Formula & Symmetry & Case & Method & Surface energy [J/m²] \\
\hline
BiIn3Te3 & Cm & (201) surface & r²SCAN+rVV10 & 0.48 \\
NbO & Pm-3m & (310) surface & r2SCAN meta-GGA & 2.04 \\
NbOs & Pm-3m & (221) surface & r2SCAN meta-GGA & 2.25 \\
Zn$_{15}$OsO$_{16}$(10$\bar{1}$) surface & P1 & - & r2SCAN meta-GGA & 0.94 \\
Mg$_2$Sn$_2$AsP$_3$(10$\bar{1}$) surface & C2 & - & r²SCAN+rVV10 & 1.01 \\
orthorhombic AgInS$_2$(010) surface & - & - & r²SCAN+rVV10 & 0.54 \\
MgZnS$_2$(110) surface & I$\bar{4}$2d & - & r2SCAN meta-GGA & 0.61 \\
Fe$_7$Ni(100) surface & Im$\bar{3}$m & - & r2SCAN meta-GGA & 2.59 \\